Calculated properties

| formula | symmetry | functional | remark | formation energy per atom [eV/atom] |
|---|---|---|---|---|
| BaSrI3Cl | R3m | r²SCAN | - | -2.28 |
| Hf2Pd3Ag | P4mm | LDA | - | -0.70 |
| YbPt2Si2 | I4/mmm | MACE-MPA-0 (machine-learned potential) | - | -0.97 |
| BaSrTe2O8 | R-3 | r2SCAN+D3(BJ) | - | -1.80 |
| Ag4SrAs2 | R-3m | r2SCAN+SOC | - | -0.39 |
| Sc4RhPd3 | P4/mmm | HSE06 | doubtful: it includes the strain energy of another functional's geometry | -1.10 |
| SnSTe | F-43m | r²SCAN | - | -0.30 |
| MgHg2Se2Te | Cm | PET-OMat-S (machine-learned potential) | - | -0.49 |
| ordered CdS0.2Te0.8 | I-4 | PET-OMAD-S (machine-learned potential) | - | -0.42 |
| Al4BN5 | R3m | SevenNet-0 (machine-learned potential) | - | -1.21 |
| MgLaAgSi2 | I-4m2 | HSE06 | - | -0.51 |
| CdVPd2 | P4/mmm | r²SCAN | - | -0.28 |
| NbTi2SiC4 | P3m1 | MACE-MPA-0 (machine-learned potential) | - | -0.07 |
| TaNbN | P-3m1 | PBEsol | - | -0.95 |
| Cu5NiSn2 | I4/mmm | MS2 | doubtful: it includes the strain energy of another functional's geometry | -0.05 |
| CsAu3Te2 | P-3m1 | HSE06 | doubtful: two programs disagree under PBEsol | -0.49 |
| CuGe2Bi3 | Imm2 | HSE06 | - | 0.21 |
| ScTi3Ag4 | I4mm | MACE-MPA-0 (machine-learned potential) | - | -0.06 |
| ordered In0.5Al0.5Se | Cc | PBEsol+D3(BJ) | doubtful: it includes the strain energy of another functional's geometry | -0.51 |
| ZrTi2N3 | P4/mmm | WC | doubtful: it includes the strain energy of another functional's geometry | -2.09 |
| TaPtCu | P-6m2 | MACE-MPA-0 (machine-learned potential) | - | -0.39 |
| Y6Pt3AlGa2 | C2 | r²SCAN | - | -1.00 |
| D022-Mn3Ga | I4/mmm | LAK | doubtful: it includes the strain energy of another functional's geometry | -0.06 |
| Co2RhAl | P4/mmm | r2SCAN+rVV10 | - | -0.33 |